Calculated properties

Q: What does DFT (r2SCAN) give for the (110) facet of ZnCu2Au (Pmm2, No. 25) (4.3 Å film) (remark: doubtful)?
A: The work function is 4.7 eV.

Q: What does DFT (LDA) give for the (110) facet of half-Heusler NiScSb (F-43m, No. 216) (6.4 Å film) (remark: doubtful: it includes the strain energy of another functional's geometry)?
A: The surface energy is 1.8 J/m2.

Q: What does rVV10 give for an atomically thin sheet of Ni2NbTe2Se (P21/m, No. 11) (1 layer)?
A: The density of states within about 0.2 eV of the Fermi level is 0.521 states/eV per atom.

Q: What does DFT (r2SCAN) give for the (100) facet of Au2Pd5V (I4/mmm, No. 139) (7.9 Å film)?
A: The density of states within about 0.2 eV of the Fermi level is 0.693 states/eV per atom, the spin polarisation near the Fermi level is 44.83 % and the largest spin moment on one atom is 1.357 μB.